First-principles data

formula & symmetry & system & functional & computed HOMO-LUMO energy gap ΔE$_{HL}$ [eV] \\
\hline
Hg2AsCl2 & C2/m & neutral Cl vacancy (site 2 of 3), 40-atom cell & HSE06 & 0.000 \\